| Compound | Case | Theory | Remark | Result |
|---|---|---|---|---|
| hydroxylated α-cristobalite SiO$_{2}$(101) (single silanols, 4.9 OH/nm²) | band of the Si-O stretch of OH bonded to Hf and Si (one mode per cell) at the reacting site after the step O-HfI3* + NH3 → O-HfI2(NH2)* + HI (earlier: HfI4 binds at O-H and loses I as HI), lateral cell size 1.6 nm² | r2SCAN+rVV10 | the product may have lower forms | average length of the stretching bonds 1.673 Å; Cartesian force constant of the bonded pair projected onto the bond axis 18.8 eV/Å² |
| H-saturated Si(100)-2×1 (two H per dimer, one on each Si) | band of the Ru-C stretch of CH bonded to two C and Ru (mixed with the skeletal bend at CH bonded to two C and Ru; one mode per cell) at the reacting site after the step Si-H* + Ru(EtCp)(dmpd) → Si-Ru(EtCp)* + Hdmpd (dmpd = 2,4-dimethylpentadienyl), lateral cell size 1.2 nm² | rev-vdW-DF2 | the product may have lower forms | average length of the stretching bonds 2.158 Å |